Computed values

1. Pb₂SmAl₃O₈ [Pn3̄m]: DFT-r2SCAN electric field gradient Vzz at Pb -43.7 ×10²¹ V/m², EFG asymmetry (Pb) 0.00, electric field gradient Vzz at Al -1.74 ×10²¹ V/m², EFG asymmetry (Al) 0.49, magnitude of the Al quadrupole coupling constant 6.17 MHz, maximum aluminum nuclear quadrupole resonance (NQR) frequency 1.77 MHz